| Formula | System | Method | Restoring force F acting on the recoiling Al atom at 118.74 fs [eV/Å] | Restoring force F acting on the recoiling Al atom at 135.32 fs [eV/Å] |
|---|---|---|---|---|
| bare Al(100) slab | recoil ejection of Al from the surface, kick along the outward normal to Al, 12 Al-Al bonds to the surface, 2.03 Å below the highest atom, 1.27 nm² cell at 0 K, one trajectory at 12.36 eV recoil | r2SCAN molecular dynamics | 0.66 | 0.61 |